First-principles data

crystal	space group	theory	elastic constant C33 [GPa]	elastic constant C44 [GPa]	Poisson's ratio (Hill average)	longitudinal speed of sound in a polycrystal [km/s]	transverse speed of sound in a polycrystal [km/s]	elastic Debye temperature [K]
Al3NiTa2	R-3m	PBEsol	371.0	125.9	0.216	6.037	3.632	490.7